When the etch step (*O)SiF3 + HF(g) → *OH + SiF4(g) (HF breaking the last Si-O back bond; once the site has reacted with 1 HF) on amorphous SiO$_{2}$ surface with an OH density of 4.1 nm⁻² (at a site where one Si atom starts bonded to F at 1.56, F at 1.57, F at 1.57, O at 1.59 Å, 1.45 nm² cell) is calculated with r²SCAN+rVV10 (remark: one patch of a glass that a learned potential made; one site of one small amorphous model; the saddle covers only part of the step; the surface is metastable, as it has a lower form), the Bader charge of the reacting O atom at the transition state is -1.59 e, the Bader charge of the reacting Si atom at the transition state is 3.39 e, the Bader charge of the reacting F atom at the transition state is -0.79 e and the Bader charge of the reacting H atom at the transition state is 0.69 e.